First-principles data

Calculations on Cu dissolved in C1 W2 (P-31m) (element-rich limits at μi = μi(pure element) or where a vacancy formation energy reaches zero, other compounds neglected) with r²SCAN (remark: this method missed its lab check) yield a Q (V_W mechanism, equilibrium, W-rich, from the most stable site) of 4.11 eV and an activation energy for W-vacancy-mediated diffusion at equilibrium under C-rich conditions, referenced to the most stable site of 4.07 eV.
With r²SCAN, we obtain for Si dissolved in C1 W1 (P-6m2) (element-rich limits at μi = μi(pure element) or where a vacancy formation energy reaches zero, other compounds neglected) (remark: this method missed its lab check) a Q (V_W mechanism, equilibrium, W-rich, from the most stable site) of 10.28 eV, an activation energy for C-vacancy-mediated diffusion at equilibrium under W-rich conditions, referenced to the most stable site of 5.65 eV, an activation energy for W-vacancy-mediated diffusion at equilibrium under C-rich conditions, referenced to the most stable site of 8.89 eV and a Q (V_C mechanism, equilibrium, C-rich, from the most stable site) of 6.11 eV.
With r²SCAN, we obtain for dissolved Ni in WSi2 (I4/mmm) (rich limits set by the pure elements or spontaneous vacancies, ignoring other compounds) (remark: this method missed its lab check; may not be converged with the cell's size; this route is in doubt) a Q (V_W mechanism, equilibrium, W-rich, from the most stable site) of 11.05 eV, an activation energy for Si-vacancy-mediated diffusion at equilibrium under W-rich conditions, referenced to the most stable site of 2.47 eV, an activation energy for W-vacancy-mediated diffusion at equilibrium under Si-rich conditions, referenced to the most stable site of 8.89 eV and a Q (V_Si mechanism, equilibrium, Si-rich, from the most stable site) of 3.12 eV.